Simulation summary

Compound, Space group, System, Functional, Remark, Result
CuAl4, Immm, "neutral V_Al defect (next to 8 Al and 4 Cu), 35 atoms/cell", optB88-vdW, -, density of states N(E) averaged over approximately EF ± 0.4 eV 0.380 states/eV per atom
Si6C5Ge, Cm, -, r2SCAN, -, density of states N(E) averaged over approximately EF ± 0.4 eV 0.090 states/eV per atom
Fe3CoPdNi, P4mm, "Al_Fe defect (site 5 of 6), 16.7% Al doping", LDA, -, density of states N(E) averaged over approximately EF ± 0.4 eV 0.991 states/eV per atom; spin polarization around the Fermi energy -41.26 %; total magnetization of the cell 17.26 Bohr magnetons; maximum atom-resolved spin moment 2.790 Bohr magnetons
ZrTa4C5, R-3m, "Hf_Zr defect, substituted fraction x = 1/4", revTPSS, doubtful, density of states N(E) averaged over approximately EF ± 0.4 eV 0.270 states/eV per atom
InAl3C3, P-6m2, "P substituting for C (4-fold site), 1 in 12", PBEsol, -, density of states N(E) averaged over approximately EF ± 0.4 eV 0.238 states/eV per atom
LuYB8, Pmc21, -, PBEsol, -, density of states N(E) averaged over approximately EF ± 0.4 eV 0.108 states/eV per atom
ordered Nb0.5Ta0.5Mo, I4/mmm, "neutral Mo_Ta defect, (001)-oriented, in-plane biaxial strain of -3%, supercell size 32 atoms", PBEsol, -, density of states N(E) averaged over approximately EF ± 0.4 eV 0.608 states/eV per atom
1T-TiS2, P-3m1, "N substituting for S, under +1.5% of biaxial strain in the (0001) plane, 1 in 18", GFN1-xTB (tight binding), doubtful: it relaxed to a cell whose proportions differ from the given one's by over 8%, density of states N(E) averaged over approximately EF ± 0.4 eV 0.435 states/eV per atom
SnGeSi5C5, Cm, -, GFN1-xTB (tight binding), -, density of states N(E) averaged over approximately EF ± 0.4 eV 0.203 states/eV per atom
CaRhO3, Cmcm, "N substituting for O (4-fold site), 16.7% N", WC, -, density of states N(E) averaged over approximately EF ± 0.4 eV 0.333 states/eV per atom; spin polarization around the Fermi energy 8.70 %; total magnetization of the cell 0.607 Bohr magnetons; maximum atom-resolved spin moment 0.158 Bohr magnetons
InGaNAs, P3m1, "at a (0001) biaxial strain of +2.4%, indices referred to the ordered structure's axes", LAK, -, density of states N(E) averaged over approximately EF ± 0.4 eV 0.209 states/eV per atom
MnFePd6, Fm-3m, "neutral Fe vacancy, 32-atom cell", PBE, -, density of states N(E) averaged over approximately EF ± 0.4 eV 0.886 states/eV per atom; spin polarization around the Fermi energy -21.34 %; total magnetization of the cell 32.67 Bohr magnetons; maximum atom-resolved spin moment 3.926 Bohr magnetons
HfSe2 (hafnium diselenide), -, "P_Se defect in a sheet, 3.12% P doping", PBEsol, -, density of states N(E) averaged over approximately EF ± 0.4 eV 0.182 states/eV per atom
ZrNbN2, P-6m2, "neutral Zr_Nb defect, 36 atoms/cell", r2SCAN, -, density of states N(E) averaged over approximately EF ± 0.4 eV 0.374 states/eV per atom
rock-salt TaC, Fm-3m, -, LAK, doubtful, density of states N(E) averaged over approximately EF ± 0.4 eV 0.286 states/eV per atom
MoAlB MAB phase, -, "W_Mo defect, 25% W doping", r2SCAN, -, density of states N(E) averaged over approximately EF ± 0.4 eV 0.201 states/eV per atom